{"compound": "GeS2 with an amorphous structure", "system": "one Ne atom, site of lowest insertion energy in one supercell, nearest atom of the unperturbed glass 3.33 Å from its center, tightest contact Ne–S 3.34 Å, thermal motion neglected", "method": "r²SCAN+rVV10", "remark": "a learned potential made the glass", "Bader charge of Ne [e]": -0.02, "largest displacement of an atom of the glass [Å]": 0.02, "strain energy of the glass [eV]": 0.00}
{"compound": "amorphous La2Si2O7", "system": "one Ne atom, at one cell's lowest site, centred 2.6 Å from the nearest atom of the undisturbed glass, closest contact Ne to O 2.61 Å, at rest", "method": "r²SCAN+rVV10", "remark": "a learned potential made the glass; bonds of the glass change; counted from a lower form of the glass; a structure isn't fully relaxed", "Bader charge of Ne [e]": -0.04, "largest displacement of an atom of the glass [Å]": 1.54, "strain energy of the glass [eV]": 0.04}